Simulation summary

formula; symmetry; theory; exciton binding energy (lowest direct state) [eV]; first bright exciton energy E_X [eV]; real part of the complex refractive index at 589 nm with excitonic effects; lab value
hexagonal Kr; P63/mmc; HSE06+BSE; 2.136; 6.503; 1.460; Kr (solid, Fm-3m): exciton binding energy = 1.5 eV (Frenkel exciton, gap minus lowest exciton energy), refractive index = 1.346 (at 546.1 nm, solid at the triple point)